DFT results

Task: estimate the DFT (PBE) result for the (110) surface of zinc-blende AlP in F-43m (9.7 Å film).
Answer: electron affinity 4.67 eV

Task: estimate the revPBE result for Sc4Y4Si4O19F in P1.
Answer: largest spin moment on one atom 0.317 μB